| Compound | Case | Theory | Remark | Energy barrier from the adsorbed reactants to the transition state [eV] | Transition state energy ETS referenced to the free reactants [eV] | Energy barrier for the back reaction from the adsorbed product complex [eV] |
|---|---|---|---|---|---|---|
| α-cristobalite SiO2(101) with 4.9 single silanols per nm² | etch step (*CH2)SiF(CH3)2 + HF(g) + H2O(g) → *CH3 + H2O(g) + SiF2(CH3)2(g) (HF breaking the last Si-C back bond, with H2O as the proton's relay), 1.63 nm² cell | HSE06-D3(BJ)//r2SCAN+rVV10 with a ωB97M-V cluster correction | r2SCAN+rVV10 missed its lab check on barriers | 2.05 | 0.85 | 2.95 |